Calculated properties

Compound  Space group  System  Theory  Remark  Result
BaMnSc2S5  Pnma  -  DFT (r2SCAN)  -  density ρ 3.65 g/cm³; ΔE vs. competing phases 53 meV/atom; cohesive energy per atom 5.12 eV per atom
Mn3ScSi  P2_1/m  -  DFT (r2SCAN)  -  mean atomic volume 16 A^3/atom
Ge2TeS6  P2_1  -  r2SCAN+rVV10  -  density ρ 3.52 g/cm³; ΔE vs. competing phases 44 meV/atom; cohesive energy per atom 3.45 eV per atom
CrIn2O3  P-3  -  r2SCAN+U  -  ΔH_f -1.6 eV per atom
Ba4Sb2O9  P2_1/c  -  DFT (r2SCAN)  -  shear modulus 26 GPa; Young's modulus E 70 GPa
CoBiSrSbO6  Pc  -  r2SCAN+U  -  calculated E_gap 3.3 eV
Mn8CoNi6O23F  P1  -  DFT (r2SCAN)  -  density ρ 5.71 g/cm³; ΔE vs. competing phases 28 meV/atom; cohesive energy per atom 4.96 eV per atom
WTiO4  C2/m  -  DFT (r2SCAN)  -  density ρ 7.65 g/cm³; ΔE vs. competing phases 27 meV/atom; cohesive energy per atom 6.69 eV per atom; total density of states (TDOS) at E_F 0.30 per eV per atom
Mn2La8Li3Sb3O24  P-1  -  r2SCAN+U  the magnetic order is undecided  magnetic moment 0.1 μB per atom
NiCoLa11Sb10Te  P1  -  DFT (r2SCAN)  with spin-orbit coupling  ΔE vs. competing phases 61 meV/atom
Zr2Cu2O5  Immm  -  DFT (r2SCAN)  -  mean atomic volume 12 A^3/atom
ThTe2I2  P-1  light: 520, lifetime: 1, gap: HSE06, bands: semilocal  AMSET (on r2SCAN's bands)  -  electron mobility (μ_e) of the cell's absorber 5.1 cm2/V·s; hole mobility in the cell 3.2 cm2/V·s